Calculated properties

Heusler Rh$_{2}$MnSn
functional: r2SCAN, for the best-conducting or the mean polarisation
remark: above a zero of ε1 at 1.24 eV that is too damped to count
energy of the lowest plasmon for the best-conducting or the mean polarisation: 6.12 eV

ordered NiGe$_{0.25}$Si$_{0.75}$ in P2$_{1}$/m
functional: r2SCAN, for the best-conducting or the mean polarisation
remark: above a zero of ε1 at 1.25 eV that is too damped to count
energy of the lowest plasmon for the best-conducting or the mean polarisation: 20.50 eV

Hf$_{3}$GaO (hafnium gallium oxide) in Cmcm
functional: r2SCAN, for the best-conducting or the mean polarisation
remark: above a zero of ε1 at 1.60 eV that is too damped to count
energy of the lowest plasmon for the best-conducting or the mean polarisation: 18.35 eV

RhIr$_{2}$Te$_{6}$ (rhodium iridium telluride) in C2/m
functional: r2SCAN, for the best-conducting or the mean polarisation
remark: above a zero of ε1 at 0.71 eV that is too damped to count
energy of the lowest plasmon for the best-conducting or the mean polarisation: 19.17 eV